Calculated properties

RPBE ΔSCF on r2SCAN+rVV10 geometries run on gaseous germylene (GeH2), Ge atom (bonded to 2 H), molecule in isolation (remark: a 3p hole stands in for the 3d one) finished: EB(Ge 3d5/2) (E_vac = 0, calibrated to one experimental line) = 37.53 eV, Ge 3d5/2 binding energy shift relative to Ge bonded to 4 H in gas-phase GeH₄ = 0.68 eV
HSE06 ΔSCF on r2SCAN+rVV10 geometries run on (OH + H)/Si₀.₅Ge₀.₅(100) (Si–OH and Ge–H on each dimer, alternate sides of the row), surface Ge atom (bonded to Si and 3 Ge; 2.7 Å below the surface's top heavy atom; one of 3 alike) (remark: one random arrangement of the alloy; a 3p hole stands in for the 3d one) finished: EB(Ge 3d5/2) (E_vac = 0, calibrated to one experimental line) = 33.38 eV, Ge 3d5/2 chemical shift referenced to the substrate's own Ge 3d5/2 line = -0.04 eV
r2SCAN ΔSCF on r2SCAN+rVV10 geometries run on Ge(100)-(2×1) with one SH and one H coadsorbed on each dimer in a non-alternating arrangement along the row, surface Ge atom (bonded to H and 3 Ge; 2.1 Å below the surface's top heavy atom; one of 4 alike) (remark: its lab check passed, but had no case like this; a 3p hole stands in for the 3d one) finished: EB(Ge 3d5/2) (E_vac = 0, calibrated to one experimental line) = 34.26 eV, Ge 3d5/2 chemical shift referenced to the substrate's own Ge 3d5/2 line = 0.10 eV, ΔBE_initial(Ge 3d5/2) vs. substrate peak = -0.06 eV, relaxation contribution to the Ge 3d5/2 chemical shift with respect to the substrate peak = 0.16 eV
r2SCAN ΔSCF on r2SCAN+rVV10 geometries run on clean RuAl(110) slab, Ge atom (in ClGe; bonded to Cl, and to 2 Ru of the surface) of reacted GeCl4 (split into ClGe (on Ru) and 3 × Cl (on Al and Ru)), areal coverage of 1.00 per square nanometer (remark: its lab check passed, but had no case like this; a 3p hole stands in for the 3d one; other products may be lower) finished: binding energy of the Ge 3d5/2 photoemission line (zero at the Fermi level, calibrated using one measured line) = 29.25 eV
RPBE ΔSCF on r2SCAN+rVV10 geometries run on bare Cu(111), Ge atom (bonded to 3 Cu of the surface) of reacted GeH2 (split into Ge (on Cu) and 2 × H (on Cu)), coverage 1.14 per nm² (remark: its lab check passed, but had no case like this; a 3p hole stands in for the 3d one; other products may be lower) finished: binding energy of the Ge 3d5/2 photoemission line (zero at the Fermi level, calibrated using one measured line) = 28.46 eV
PBEsol ΔSCF on r2SCAN+rVV10 geometries run on clean Mo(110) surface, Ge atom (in GeH; bonded to H, and to 4 Mo of the surface) of reacted GeH4 (split into GeH (on Mo) and 3 × H (on Mo)), areal coverage of 0.89 per square nanometer (remark: its lab check passed, but had no case like this; a 3p hole stands in for the 3d one; other products may be lower) finished: binding energy of the Ge 3d5/2 photoemission line (zero at the Fermi level, calibrated using one measured line) = 28.58 eV
RPBE ΔSCF on r2SCAN+rVV10 geometries run on Ir(111) slab with a p(2×2) array of O adatoms in threefold fcc positions (¼ monolayer), Ge atom (in GeH2; bonded to 2 H, and to 2 Ir of the surface) of reacted GeH4 (split into GeH2 (on Ir) and 2 × H (on Ir)), areal coverage of 0.98 per square nanometer (remark: its lab check passed, but had no case like this; a 3p hole stands in for the 3d one; other products may be lower) finished: binding energy of the Ge 3d5/2 photoemission line (zero at the Fermi level, calibrated using one measured line) = 29.15 eV
HSE06 ΔSCF on r2SCAN+rVV10 geometries run on SiO₂(101) (α-cristobalite, single SiOH: 4.9 nm⁻²), Ge atom (bonded to 4 F, and to O of the surface) of intact adsorbed GeF4, areal coverage of 0.61 per square nanometer (remark: its lab check passed, but had no case like this; a 3p hole stands in for the 3d one; at best metastable, as a reacted form is lower) finished: BE(Ge 3d5/2) relative to E_vac of the surface prior to adsorption (single-line experimental calibration) = 39.52 eV
r2SCAN ΔSCF on r2SCAN+rVV10 geometries run on bare Ru(0001), Ge atom (in GeH; bonded to H, and to 3 Ru of the surface) of reacted GeH4 (split into GeH (on Ru) and 3 × H (on Ru)), coverage 0.99 per nm² (remark: its lab check passed, but had no case like this; a 3p hole stands in for the 3d one; other products may be lower) finished: binding energy of the Ge 3d5/2 photoemission line (zero at the Fermi level, calibrated using one measured line) = 28.63 eV
RPBE ΔSCF on r2SCAN+rVV10 geometries run on adsorbate-free CoSi₂(111) cut to expose an intact Si-Co-Si sandwich layer, Ge atom (in GeH2; bonded to 2 H, and to Co and Si of the surface) of reacted GeH4 (split into GeH2 (on Co and Si) and 2 × H (on Si)), areal coverage of 0.91 per square nanometer (remark: its lab check passed, but had no case like this; a 3p hole stands in for the 3d one; other products may be lower) finished: binding energy of the Ge 3d5/2 photoemission line (zero at the Fermi level, calibrated using one measured line) = 29.68 eV
HSE06 ΔSCF on r2SCAN+rVV10 geometries run on surface-hydroxylated (0001) α-Al₂O₃ (areal density of bridging OH = 15.3 nm⁻²), Ge atom (bonded to 4 F, and to O of the surface) of intact adsorbed GeF4, areal coverage of 0.73 per square nanometer (remark: its lab check passed, but had no case like this; a 3p hole stands in for the 3d one; less sure, as electrons probably drifted into a level that the hole pulls down) finished: BE(Ge 3d5/2) relative to E_vac of the surface prior to adsorption (single-line experimental calibration) = 37.50 eV
HSE06 ΔSCF on r2SCAN+rVV10 geometries run on bare rutile GeO2(110), surface Ge atom (bonded to 6 O; 1.1 Å below the surface's top heavy atom; one of 6 alike) (remark: its lab check passed, but had no case like this; a 3p hole stands in for the 3d one) finished: EB(Ge 3d5/2) (E_vac = 0, calibrated to one experimental line) = 37.99 eV, Ge 3d5/2 chemical shift referenced to the substrate's own Ge 3d5/2 line = -0.76 eV
r2SCAN ΔSCF on r2SCAN+rVV10 geometries run on β-Si₃N₄(0001) surface with 6.0 NH₂ and 6.0 NH groups per nm², Ge atom (bonded to 4 Cl, and to N of the surface) of intact adsorbed GeCl4, areal coverage of 0.67 per square nanometer (remark: its lab check passed, but had no case like this; a 3p hole stands in for the 3d one; a bond of the surface opens) finished: BE(Ge 3d5/2) relative to E_vac of the surface prior to adsorption (single-line experimental calibration) = 35.41 eV